{"compound": "AlN (hexagonal, P63mc) with 2.78% B occupancy on the Al site (1.3×10²¹ cm⁻³)", "system": "periodic neutral impurities, r2SCAN lattice of the undoped host, spin-orbit coupling neglected", "method": "r2SCAN", "remark": "not checked against measurements", "electron–dopant coupling strength (RMS matrix element × cell volume, Δk = 0.63 Å⁻¹, 0.80 eV from the CB edge) [eV Å³]": 39}
{"compound": "zinc-blende GaAs", "space_group": "F-43m", "system": "Cr on Ga's site, charge 0, spin 3/2, about C3v symmetry", "method": "HSE06", "spin population summed over all As atoms [electrons]": -0.62, "spin population summed over all Cr atoms [electrons]": 3.57, "spin population summed over all Ga atoms [electrons]": 0.05}
{"compound": "wurtzite GaN", "system": "fluorine interstitial defect neighboring a substitutional manganese impurity at the gallium site, charge +1, spin 1, about Cs symmetry, nucleus: Ga with 4 N at 1.93 to 2.01 Å, 3.24 Å from the atom with the most spin, mean of 2 alike", "method": "PBEsol on HSE06 geometries", "remark": "may be spin-contaminated", "⁶⁹Ga nuclear quadrupole coupling eQV_zz/h [MHz]": 17.7, "N↑ − N↓ in the atom's Voronoi cell [electrons]": 0.010}
{"compound": "cubic Mo3Si", "space_group": "Pm-3n", "system": "fluorine atoms randomly occupying molybdenum lattice sites, concentration 8% on the molybdenum sublattice, 6.2 per 100 sites overall", "method": "PBEsol", "remark": "many defects may have changed form on relaxing", "density ρ [g/cm3]": 8.69, "(V − V_perfect)/V_perfect at equal number of lattice sites (uncertainty ≥ 0.5 pp) [%]": -0.6}
{"compound": "hexagonal La2O3(0001) hydroxylated to 10.0 OH groups/nm²", "system": "C atom (in C7H12HfNO; bonded to 3 H and N; one of 2 alike) of the adsorbed product of the step O-Hf(C5H5)(NMe2)2* + H2O → O-Hf(C5H5)(NMe2)(OH)* + HNMe2 (earlier: HfCp(NMe2)3 binds at O-H and loses NMe2 as HNMe2), coverage = 0.83/nm2", "method": "r2SCAN ΔSCF on r2SCAN+rVV10 geometries", "remark": "not checked against measurements; one of several forms of this termination; the surface is metastable, as it has a lower form; the product may have lower forms", "initial-state shift ΔE_init(C 1s) relative to C bonded to 3 H and N in a free CpHf(NMe2)3 molecule [eV]": -0.53}
{"compound": "a-InGaZnO (In:Ga:Zn = 1:3:2)", "system": "O atom (bonded to 2 In and 2 Ga; 3.40 Å from the defect) at interstitial H (charge +1; as a hydroxyl; nearest metals Zn at 2.5 Å, Zn at 2.5 Å, In at 2.6 Å, In at 2.7 Å and In at 2.8 Å)", "method": "r2SCAN", "remark": "not checked against measurements; a learned potential made the glass; without the cell's charged background, about 0.2 eV higher per unit of positive charge; with the core hole its sign may differ", "initial-state O 1s core-level binding energy shift relative to the O average in the defect-free film [eV]": 0.67, "defect-induced initial-state shift in the O 1s binding energy of the same atom [eV]": 0.10}
{"compound": "amorphous Si3N4 with 4.3 NH2 and 4.3 NH per nm²", "system": "etch step (*N)SiF3 + HF(g) + HF(g) → *NH + HF(g) + SiF4(g) (HF breaking the last Si-N back bond, with a second HF as the proton's relay; once the site has reacted with 2 HF), at the Si that starts bonded to F at 1.57, F at 1.58, F at 1.59 and N at 1.68 Å, whose 1.68 Å bond breaks, 1.16 nm² cell", "method": "RPBE//r2SCAN+rVV10", "remark": "r2SCAN+rVV10 missed its lab check on barriers; a barrierless path may exist; a better way to the gas may need less; a higher saddle may lie on the way; a proton is already shared or passed in the adsorbed state; its edge-sharing tetrahedra may be unusually reactive; one patch of a glass that a learned potential made; one site of one small amorphous model; the reference surface relaxed to a lower form; the saddle covers only a later part of the step; the surface is metastable, as it has a lower form", "overall reaction barrier, taken as the greatest climb from any state to a later one on the energy profile including desorption [eV]": 1.03}
{"compound": "amorphous gallium-zinc oxide (2:1 Ga:Zn)", "system": "O atom (bonded to 3 Ga at 1.86 to 1.96 Å), quenched sample no. 4, free of defects", "method": "HSE06 on r2SCAN geometries", "remark": "such values missed their lab check; a learned potential made the glass", "¹⁷O NMR quadrupolar coupling parameter C_Q [MHz]": 5.31}